compound & system & method & remark & result \\
\hline
4H-SiC & defect pair of silicon on the carbon site and substitutional vanadium on the silicon site, 4H polytype, charge 0, spin 1/2, on the quasi-cubic site of C and the quasi-cubic site of Si, about C1 symmetry, nucleus: Si with 3 Si at 2.18 to 2.19 Å and 1 V at 2.28 Å, part of the defect, 2.28 Å from the atom with the most spin & r2SCAN on HSE06 geometries & - & atomic spin population (Voronoi partitioning) -0.006 electrons \\
zircon-type HfSiO4 & substitutional platinum on the hafnium site (Pt_Hf) & DD-RSH-CAM & spin-orbit coupling matters here, and is left out; less sure for a partly filled d or f shell & ε(0/+) − E_v 1.91 eV; E_c − ε(0/+) 6.98 eV; ε(-/0) − E_v 3.57 eV; E_c − ε(-/0) 5.32 eV; ε(2-/-) − E_v 4.99 eV; E_c − ε(2-/-) 3.91 eV \\
Ir_i in amorphous TiSi2O6 & charge state q = 0, arithmetic mean over cells & PBEsol on r2SCAN geometries & not checked against measurements; a learned potential made the glass & energy barrier to migrate 10 Å from the most stable site 2.02 eV \\
reaction CH* → C* + H* on Al/Cu-terminated η2-CuAl(001) (axes b < c < a) & - & RPBE//rev-vdW-DF2 & not checked against measurements & reaction energy at infinite separation of the adsorbed species 0.84 eV \\